Computed values

When Zn2InSb2 (I4/mmm) is calculated with r2SCAN+rVV10, the density of states at the Fermi level with spin-orbit coupling is 0.32 per eV per atom. We ran DFT-r2SCAN on type III KGdP4O12 and found that its distance between the nearest phosphorus and oxygen atoms is 1.48 Å, its distance between the nearest gadolinium and oxygen atoms is 2.32 Å and its distance between the nearest potassium and oxygen atoms is 2.76 Å. When PdSnAs (F-43m, #216) is calculated with DFT-r2SCAN, the real dielectric function ε1(633 nm) is -3.7 and the ε″(633 nm) is 27. When IrGa2Sn (Cmcm) is calculated with DFT-r2SCAN, the average Bader charge of Ir is -1.35 e, the average Bader charge of Ga is 0.31 e and the average Bader charge of Sn is 0.73 e. When Y5Ag2Bi (I4/mcm) is calculated with DFT-r2SCAN, the occupation n_4d per Y atom is 2.1, the normalized first moment of the occupied Y 4d projected density of states about EF is -1.46 eV, the occupation n_4d per Ag atom is 9.7, the normalized first moment of the occupied Ag 4d projected density of states about EF is -5.28 eV, the occupation n_6s per Bi atom is 1.6 and the normalized first moment of the occupied Bi 6s projected density of states about EF is -11.32 eV. We ran DFT-r2SCAN on LaMgZnGa2 (I-4m2) and found that its compression modulus is 68 GPa. When Sr2AuGa3 (P-6m2, #187) is calculated with DFT-r2SCAN, the saturation magnetic polarisation Js is 0.040 T and the spin polarization at the Fermi level is 6 %. We ran DFT-r2SCAN on YScP2 (R-3m, #166) and found that its real dielectric function ε1(633 nm) is 8.3 and its ε″(633 nm) is 12.